Calculated properties

Within LAK, Sc2InAl3N6 (space group C2/m) is found to have a calculated smallest direct gap of 2.884 eV.